{"formula": "Tl4PbSe3", "sg": "I4/mcm", "xc": "r²SCAN+rVV10", "bulk-to-shear modulus ratio": 2.12, "longitudinal elastic wave velocity (v_l) [km/s]": 2.62, "transverse sound velocity [km/s]": 1.41, "mean sound velocity v_m [km/s]": 1.57, "Debye temperature θ_D [K]": 154, "minimum phonon thermal conductivity [W/(m K)]": 0.33}
{"formula": "CsPuBr6", "sg": "No. 166", "xc": "HSE06", "theoretical minimum direct energy gap [eV]": 1.24}
{"formula": "V5Cu4Si4", "sg": "No. 87", "xc": "r2SCAN", "volume [Å3/atom]": 12.6}
{"formula": "TaMo6", "sg": "No. 148", "xc": "r2SCAN", "density of electronic states at ε_F [per eV per atom]": 0.49}